[HSE06] tin selenide (Sn₂Se) (P6₃/mmc): bulk elastic modulus = 48 GPa
[PBEsol] Heusler PrAg₂In (remark: not the ground state): bulk elastic modulus = 78 GPa
[HSE06] intermetallic Ca₂Au₃Ga (R-3m): bulk elastic modulus = 75 GPa
[r2SCAN] intermetallic Mo₄Al (I4/m): bulk elastic modulus = 233 GPa
[PET-OMat-S (machine-learned potential)] YSe (Fm-3m), on the lattice of YS: bulk elastic modulus = 132 GPa; vs lab value: unstrained YSe (Fm-3m): bulk modulus = 82 GPa
[HSE06] KRuO3 (Pm-3m): bulk elastic modulus = 202 GPa
[PET-OMat-S (machine-learned potential)] intermetallic Ru₂Co₅Ni₃ (P3m1): bulk elastic modulus = 200 GPa
[PBEsol] SrLiTeF (P4/nmm): bulk elastic modulus = 43 GPa
[r2SCAN] thallium gold cadmium sulfide (TlAuCdS₂) (P2/c): bulk elastic modulus = 28 GPa
[PBEsol] Bi4Sb3Se (Pm): bulk elastic modulus = 42 GPa
[EAM (force field)] intermetallic Au₃Cu₇ (C2/m): bulk elastic modulus = 110 GPa
[PBEsol] BaNbSb2 (R-3m): bulk elastic modulus = 62 GPa